First-principles data

1. Ni8GeSi7 (space group P-1, #2), interstitial B atom: DFT (r2SCAN) lattice volume expansion due to a single boron interstitial 5.3 Å3, difference in total cell magnetic moment (with minus without one interstitial B atom) 0.00 μB
2. Pt2Ni13 (space group P-1, #2), interstitial B atom: DFT (r2SCAN) lattice volume expansion due to a single boron interstitial 0.2 Å3, difference in total cell magnetic moment (with minus without one interstitial B atom) -1.29 μB
3. Ga5Gd3O12 garnet, interstitial B atom: DFT (r2SCAN) lattice volume expansion due to a single boron interstitial 22.5 Å3, difference in total cell magnetic moment (with minus without one interstitial B atom) 0.01 μB
4. GaInO2 (space group R-3m, #166), interstitial B atom: DFT (r2SCAN) lattice volume expansion due to a single boron interstitial 28.9 Å3, difference in total cell magnetic moment (with minus without one interstitial B atom) 0.00 μB
5. MoSc3N4 (space group P2/c, #13), interstitial B atom: DFT (r2SCAN) lattice volume expansion due to a single boron interstitial 8.8 Å3, difference in total cell magnetic moment (with minus without one interstitial B atom) 0.86 μB
6. MnGeN2 (space group Pna21), interstitial B: DFT (r2SCAN) (remark: with one N atom pushed out of its site) lattice volume expansion due to a single boron interstitial 12.2 Å3